Computed values

Formula  Space group  System  Method  Calculated band gap [eV]
monoclinic CuAgSbO3  No. 7  at 10 GPa  r2SCAN+D3(BJ)  1.41
tetragonal Al3N2As  No. 119  +1.5% biaxial strain in the (001) plane  HSEsol  0.54
triclinic C5H4N2O3S2  No. 2  at 2 GPa  LDA  1.94
rhombohedral CS14  No. 166  at 2 GPa  evGW0@r2SCAN  4.11